First-principles data

According to transition-state theory on HSE06-D3(BJ)//r²SCAN+rVV10, the reaction OH* + aniline → NHPh* + H2O on amorphous TiO2 with 4.1×10¹⁴ OH/cm² (1.46 nm² cell, gas at 10 Pa) (remark: not checked against measurements; one patch of a glass that a learned potential made) has a −kB d ln k_des/d(1/T) of the gaseous product at 250 °C of 0.66 eV and a log10 of the desorption rate constant of the gaseous product in s⁻¹ at 250 °C of 9.2. At the transition-state theory on HSE06-D3(BJ)//r²SCAN+rVV10 level, the reaction Mo(CO)6 → Mo(CO)5* + CO at a full inhibitor layer of 2,2,6,6-tetramethyl-3,5-heptanedione (enol) (bound by Hthd + OH* → C11H19O2* + H2O; 1.4 per nm²), less one molecule per cell, on amorphous SiO2 with 4.1×10¹⁴ OH/cm² (1.45 nm² cell, gas at 10 Pa) (remark: not checked against measurements; one patch of a glass that a learned potential made; the slab has a lower form; with estimated vibrations) shows a −kB d ln k_des/d(1/T) of the gaseous product at 250 °C of 0.22 eV and a log10 of the desorption rate constant of the gaseous product in s⁻¹ at 250 °C of 11.4. According to transition-state theory on optB88-vdW//r²SCAN+rVV10, the reaction O-H* + SiMe3(NMe2) → O-SiMe3* + HNMe2 (SiMe3(NMe2) = (dimethylamino)trimethylsilane) on m-ZrO2(-111) hydroxylated with 4.5 bridging OH nm⁻² (1.33 nm² cell, gas at 10 Pa) (remark: not checked against measurements) has a −kB d ln k_des/d(1/T) of the gaseous product at 250 °C of 0.42 eV and a log10 of the desorption rate constant of the gaseous product in s⁻¹ at 250 °C of 12.0. At the transition-state theory on rev-vdW-DF2//r²SCAN+rVV10 level, the reaction C4H9S* + H2 → BuSH + H* at a full inhibitor layer of butanethiol (bound by BuSH → C4H9S* + ½ H2; 6.1 per nm²) on bare Cu(111) surface (1.48 nm² cell, gas at 10 Pa) (remark: r2SCAN+rVV10 missed its lab check on layers' densities and losses) shows a −kB d ln k_des/d(1/T) of the gaseous product at 250 °C of 0.64 eV and a log10 of the desorption rate constant of the gaseous product in s⁻¹ at 250 °C of 11.7. At the transition-state theory on rev-vdW-DF2//r²SCAN+rVV10 level, the reaction Ru(CO)3(tmm·H)* + H2 → Ru(CO)2(tmm·H)(H2)* + CO on O-Ru(CO)3(tmm·H)* on amorphous Al2O3 (7.2 OH nm⁻²) formed by chemisorption of Ru(tmm)(CO)3 at a surface O-H site (1.11 nm² cell, gas at 10 Pa) (remark: not checked against measurements; one patch of a glass that a learned potential made; the precursor's own reaction is doubtful; the slab has a lower form; with estimated vibrations) shows a −kB d ln k_des/d(1/T) of the gaseous product at 250 °C of 0.16 eV and a log10 of the desorption rate constant of the gaseous product in s⁻¹ at 250 °C of 11.9. According to transition-state theory on rev-vdW-DF2//r²SCAN+rVV10, the reaction Ru(PhEt)(Et-chd) → Ru(PhEt)* + Et-chd (Ru(PhEt)(Et-chd) = (1-ethyl-1,4-cyclohexadiene)(ethylbenzene)ruthenium) on NH2/NH-terminated amorphous Si3N4 (4.3 NH2/nm², 4.3 NH/nm²) (1.16 nm² cell, gas at 10 Pa) (remark: not checked against measurements; its edge-sharing tetrahedra may be unusually reactive; one patch of a glass that a learned potential made; the slab has a lower form) has a −kB d ln k_des/d(1/T) of the gaseous product at 250 °C of 0.38 eV and a log10 of the desorption rate constant of the gaseous product in s⁻¹ at 250 °C of 12.7. According to transition-state theory on ωB97M-V//r²SCAN+rVV10, the reaction [C4H12NSi]H* + MoO2Cl2 → [C4H12NSi]MoO2Cl* + HCl at a full inhibitor layer of bis(dimethylamino)dimethylsilane (bound by SiMe2(NMe2)2 + 2 H* → SiC4H13N* + C2H7N; 2.0 per nm²) on a-WO3 surface (4.1 OH nm⁻²) representing the native oxide of tungsten (1.46 nm² cell, gas at 10 Pa) (remark: not checked against measurements; a product has no bond to the surface, and might desorb; one patch of a glass that a learned potential made; other bonds change too; the reference layer relaxed to a lower form; with estimated vibrations) has a −kB d ln k_des/d(1/T) of the gaseous product at 400 °C of 0.32 eV and a log10 of the desorption rate constant of the gaseous product in s⁻¹ at 400 °C of 13.1. According to transition-state theory on optB88-vdW//r²SCAN+rVV10, the reaction O-H* + Hf(NMe2)4 → O-Hf(NMe2)3* + HNMe2 (Hf(NMe2)4 = tetrakis(dimethylamido)hafnium) on amorphous RuO2 film on Ru(0001) bearing 3.8 OH/nm² (model of the native oxide on Ru) (1.57 nm² cell, gas at 10 Pa) (remark: not checked against measurements; its electronic state is in doubt; one patch of a glass that a learned potential made) has a −kB d ln k_des/d(1/T) of the gaseous product at 250 °C of 0.72 eV and a log10 of the desorption rate constant of the gaseous product in s⁻¹ at 250 °C of 11.7. According to transition-state theory on optB88-vdW//r²SCAN+rVV10, the reaction [S]* + Mo(CO)6 → [S]Mo(CO)5* + CO at a full inhibitor layer of benzenethiol (bound by PhSH → C6H5* + S* + ½ H2; 2.0 per nm²) on bare W(110) surface (1.48 nm² cell, gas at 10 Pa) (remark: not checked against measurements; with estimated vibrations) has a −kB d ln k_des/d(1/T) of the gaseous product at 250 °C of 1.60 eV and a log10 of the desorption rate constant of the gaseous product in s⁻¹ at 250 °C of 2.6. According to transition-state theory on HSE06-D3(BJ)//r²SCAN+rVV10, the reaction O-H* + AlMe3 → O-AlMe2* + CH4 (AlMe3 = trimethylaluminium) on Cu2O(100) with 5.6 bridging OH per nm² (a model of copper's native oxide) (1.43 nm² cell, gas at 10 Pa) (remark: not checked against measurements) has a −kB d ln k_des/d(1/T) of the gaseous product at 250 °C of 0.21 eV and a log10 of the desorption rate constant of the gaseous product in s⁻¹ at 250 °C of 11.0. At the transition-state theory on HSE06-D3(BJ)//r²SCAN+rVV10 level, the reaction OH* + toluidine → C7H8N* + H2O (toluidine = p-toluidine) on amorphous HfO2 with 6.7 OH per nm² (1.19 nm² cell, gas at 10 Pa) (remark: not checked against measurements; one patch of a glass that a learned potential made; with estimated vibrations) shows a −kB d ln k_des/d(1/T) of the gaseous product at 250 °C of 0.85 eV and a log10 of the desorption rate constant of the gaseous product in s⁻¹ at 250 °C of 8.4. At the transition-state theory on rev-vdW-DF2//r²SCAN+rVV10 level, the reaction OH* + aniline → NHPh* + H2O on 4H-SiC(0001), with one OH on each top Si atom (0.98 nm² cell, gas at 10 Pa) (remark: not checked against measurements; on the hexagonally stacked one of this polytype's two terraces; with estimated vibrations) shows a −kB d ln k_des/d(1/T) of the gaseous product at 250 °C of 0.45 eV and a log10 of the desorption rate constant of the gaseous product in s⁻¹ at 250 °C of 12.2.